Task: estimate the RPBE//r2SCAN+rVV10 result for the reaction Si(OH)(OtBu)3 → C12H27O4Si* + H* (by C-H scission; Si(OH)(OtBu)3 = tris(tert-butoxy)(hydroxy)silane) on pristine Cu(111) (supercell area of 1.48 nm²) (remark: not checked against measurements).
Answer: reaction energy to the adsorbed products relative to the separated reactants (annealed surface) 2.25 eV

Task: estimate the HSE06-D3(BJ)//r2SCAN+rVV10 result for the reaction O-H* + Y(MeCp)3 → O-Y(MeCp)2* + MeCpH (Y(MeCp)3 = tris(methylcyclopentadienyl)yttrium) at a full inhibitor layer of butanethiol (bound by BuSH + OH* → C4H9S* + H2O; 3.3 per nm²) on amorphous HfO2 with 6.7 OH per nm² (1.19 nm² cell) (remark: not checked against measurements; a surface atom is drawn up, over an unknown barrier; one patch of a glass that a learned potential made; the separated products may be too high).
Answer: ΔEr for non-interacting reactants going to non-interacting products 0.14 eV